First-principles data

r2SCAN+rVV10 gives C12H9Br2NO2S (No. 2) an energy of formation of -0.10 eV per atom. r²SCAN predicts that Th4NpS10 (I4/m) has an energy of formation of -2.22 eV per atom. r2SCAN+U gives CrGaO6W (No. 102) an energy of formation of -2.23 eV per atom. r2SCAN+U gives Mn2O24P6SbTi3 (No. 146) an energy of formation of -2.60 eV per atom. r²SCAN gives Ag9Al2Zn (No. 123) an energy of formation of -0.02 eV per atom. r2SCAN+rVV10 gives AgCrS4Tl2 (No. 15) an energy of formation of -0.45 eV per atom. r2SCAN+U gives BFeLiO3 (No. 1) an energy of formation of -2.23 eV per atom. r²SCAN gives Bi2InPd7 (No. 139) an energy of formation of -0.32 eV per atom. r²SCAN gives Al2CoIr2MnTi2 (No. 115) an energy of formation of -0.83 eV per atom. r2SCAN+U+rVV10 predicts that Cl6CsMoTl2 (No. 14) has an energy of formation of -1.46 eV per atom. r2SCAN+rVV10 predicts that C11H9N5S (P-1) has an energy of formation of 0.09 eV per atom. r²SCAN gives O43Sr24Ta8 (No. 1) an energy of formation of -3.15 eV per atom.